Computed values

AgBO2 in C2/m by r2SCAN meta-GGA => ΔHf -1.6 eV per atom
Zn3GaAl12 in P4/mmm by r2SCAN meta-GGA => spectral extent of optical hyperbolicity 0.00 eV, average imaginary part of the interband relative permittivity (800–2500 nm) 49
ScNi2P2 in P4/nmm, tetragonal by r2SCAN meta-GGA => unscreened plasma frequency 3.86 eV, RMS Fermi velocity 4.78 ×10⁵ m/s, interconnect figure of merit ρλ 16.5 ×10⁻¹⁶ Ω m², minimum plasma frequency 3.15 eV, largest intraband plasma frequency 4.17 eV, ρ0λ along the best axis 13.8 ×10⁻¹⁶ Ω m²
BaLaAg3 in Cmcm, orthorhombic by r2SCAN meta-GGA => n(Ba 5p) per atom summed over filled states 6.0, band center ε_5p − EF of occupied Ba states -14.09 eV, n(La 5d) per atom summed over filled states 2.2, band center ε_5d − EF of occupied La states -1.50 eV, n(La 4f) per atom summed over filled states 0.1, band center ε_4f − EF of occupied La states -1.58 eV